Computed values

Crystal  System  Method  Remark  Result
HfO2 in the antipolar Pbca structure, dual-substituted on the cation sublattice with 6.25% Al and 6.25% Nb  clamped to the polar phase's (001) plane at -2% biaxial strain, in its own lowest orientation, one quasi-random Hf28Al2Nb2O64 cell  r2SCAN+rVV10  not checked against measurements  calculated Eg (counting any defect levels) 3.5 eV
tetragonal (P42/nmc) HfO2:Tm with Tm at a cation-site fraction of 12.5% and compensating V_O at an O-site fraction of 3.12%  stress-free, one quasi-random Hf28Tm4O62 cell  HSE06 on r2SCAN+rVV10 geometries  not checked against measurements; the tetragonal cell is distorted, and is tetragonal only on average; 4f levels left out  calculated Eg (counting any defect levels) 6.0 eV
wurtzite GaN alloyed with Li and Nb at 16.7% and 16.7% of the cation sites, respectively  stress-free, one quasi-random Ga32Li8Nb8N48 cell, lowest unconstrained path found for polarization reversal in 48 formula units  HSE06 on r2SCAN+rVV10 geometries  -  calculated Eg (at the transition state) 1.4 eV
antipolar orthorhombic (Pbca) Hf0.5Zr0.5O2 with Mg on 6.25% of the cation sites and compensating vacancies on 3.12% of the O sites  clamped to the polar phase's (111) plane at -2% biaxial strain, in its own lowest orientation, one quasi-random Hf15Zr15Mg2O62 cell  HSE06 on r2SCAN+rVV10 geometries  not checked against measurements  calculated Eg (counting any defect levels) 5.3 eV
tetragonal (P42/nmc) ZrO2:Al with Al at a cation-site fraction of 12.5% and compensating V_O at an O-site fraction of 3.12%  clamped to the polar phase's (001) plane at -2% biaxial strain, in its own lowest orientation, one quasi-random Zr28Al4O62 cell  PBEsol  not checked against measurements; the tetragonal cell is distorted, and is tetragonal only on average  calculated Eg (counting any defect levels) 3.7 eV
planar-constrained hexagonal h-GaN with 8.33% of the cations replaced by Ca and 8.33% by Hf  clamped to the wurtzite phase's (0001) plane at 0% biaxial strain, one quasi-random Ga40Ca4Hf4N48 cell  HSE06 on r2SCAN+rVV10 geometries  this method missed its lab check  calculated Eg (counting any defect levels) 2.7 eV
rutile TiO2:B (3 B_Ti + 1 B_i per 12 f.u.)  lowest arrangement found, stress-free, space group P1  HSE06 on r2SCAN+rVV10 geometries  not checked against measurements; the rutile cell is partly reconstructed; the rutile cell can't hold a distortion that may lower it  calculated Eg 4.0 eV
wz-ZnS with a cation-site Cd concentration of 8.33%  stress-free, one quasi-random Zn44Cd4S48 cell  PBEsol  the same calculation in HSE06 missed its lab check  calculated Eg (counting any defect levels) 2.0 eV
wurtzite ZnO alloyed with Li and B at 4.17% and 4.17% of the cation sites, respectively  stress-free, one quasi-random Zn44Li2B2O48 cell  HSE06 on r2SCAN+rVV10 geometries  this method missed its lab check  calculated Eg (counting any defect levels) 2.6 eV
Ruddlesden-Popper Sr4Ti3O10 with 2 Ba for Sr in 2 formula units  lowest arrangement found, stress-free, space group I4mm  LDA  not checked against measurements  calculated Eg 1.8 eV
polar Pca2₁ phase of HfO2 with 6.25 cat.% Sc and compensating vacancies on 1.56% of O sites  (001) film at +1% biaxial strain, one quasi-random Hf30Sc2O63 cell, uniform polarization reversal with the polar and spacer layers swapping roles  HSE06 on r2SCAN+rVV10 geometries  -  calculated Eg (at the transition state) 5.2 eV
a bilayer of GaSe-type Ga2SSe (Se-Ga-Ga-S from the bottom) on HfS2 in AbC AbbA stacking  sites lettered from the bottom, anions in capitals, strained to a common lattice  LDA  not checked against measurements  calculated Eg 0.6 eV
Pca2₁ HfO2 with Sc on 3.12% and P on 3.12% of the cation sites  stress-free, one quasi-random Hf30ScPO64 cell, uniform polarization reversal with the polar and spacer layers swapping roles  HSE06 on r2SCAN+rVV10 geometries  another path to the same state is lower  calculated Eg (at the transition state) 6.0 eV
Pca2₁ Hf0.5Zr0.5O2 with Mg on 3.12% and Ta on 6.25% of the cation sites  stress-free, one quasi-random Zr15Hf14Ta2MgO64 cell, uniform polarization reversal through the tetragonal structure  HSE06 on r2SCAN+rVV10 geometries  -  calculated Eg (at the transition state) 5.5 eV
wurtzite GaN alloyed with Be and Zr at 4.17% and 4.17% of the cation sites, respectively  stress-free, one quasi-random Ga44Be2Zr2N48 cell, uniform polarization reversal through the layered hexagonal structure  HSE06 on r2SCAN+rVV10 geometries  -  calculated Eg (at the transition state) 2.7 eV
rock-salt CaO with 4 Mg for Ca in 16 formula units  one quasi-random cell, stress-free, space group Cm  HSE06 on r2SCAN+rVV10 geometries  not checked against measurements  calculated Eg 5.7 eV